DFT results

[r2SCAN] hexagonal Be (space group P6_3/mmc), under uniaxial tension along [10-10], all other stress components relaxed: lowest phonon frequency (over a small supercell's wavevectors without the translations, negative if imaginary, at 17.5% tensile strain) = 2.97 THz
[r2SCAN] tetragonal MgF2 (space group P4_2/mnm), rutile type, shear system (110)[001], other stress components held at zero: lowest phonon frequency (over a small supercell's wavevectors without the translations, negative if imaginary, at 24.5% shear strain) = 1.07 THz
[r2SCAN] tetragonal TaAl3 (space group I4/mmm), D0₂₂ structure, uniaxial compression along [001], other stresses relaxed: lowest phonon frequency (over a small supercell's wavevectors without the translations, negative if imaginary, at 12% compressive strain) = 2.97 THz
[r2SCAN] IrSi (space group Pnma), MnP-type structure, axes b < a < c, in shear on (101) along [010], other stresses relaxed: lowest phonon frequency (of the zone-centre optical modes, negative if imaginary, at 10.5% shear strain) = 2.34 THz, lowest phonon frequency (of the zone-centre optical modes, negative if imaginary, at 14% shear strain) = 2.41 THz
[r2SCAN] cubic GaSb (space group F-43m), under isotropic tensile stress: lowest phonon frequency (over a small supercell's wavevectors without the translations, negative if imaginary, at 12% mean linear strain) = 1.64 THz
[r2SCAN] cubic BAs (space group F-43m), uniaxial tension along [100] superimposed on a constant hydrostatic pressure of 4 GPa, other stress components relaxed, stress and strain relative to the hydrostatic state: lowest phonon frequency (over a small supercell's wavevectors without the translations, negative if imaginary, at 27.5% tensile strain) = 3.52 THz
[r2SCAN] SiC (space group P63mc), wurtzite structure, in tension along [0001], other stresses relaxed: lowest phonon frequency (over a small supercell's wavevectors without the translations, negative if imaginary, at 12.5% tensile strain) = 5.58 THz
[r2SCAN] Ga2O3 (space group C2/m), β-gallia-type structure, axes b < c < a, β = 104°, in compression along [001], other stresses relaxed (remark: past the first instability in r2SCAN): lowest phonon frequency (over a small supercell's wavevectors without the translations, negative if imaginary, at 12% compressive strain) = 1.45 THz, lowest phonon frequency (over a small supercell's wavevectors without the translations, negative if imaginary, at 14% compressive strain) = -1.09 THz, lowest phonon frequency (over a small supercell's wavevectors without the translations, negative if imaginary, at 16% compressive strain) = -2.31 THz, lowest phonon frequency (over a small supercell's wavevectors without the translations, negative if imaginary, at 24% compressive strain) = -6.63 THz